First-principles data

Compound  Symmetry  Functional  Result
monoclinic Sc4GeTe2Se  P2/m  r²SCAN  stiffness matrix element C46 16.5 GPa
BaCu3Ti4O12  Im-3  r2SCAN+U  dNN(Cu–O) 1.99 Å; dNN(Ti–O) 1.99 Å; dNN(Ba–O) 2.69 Å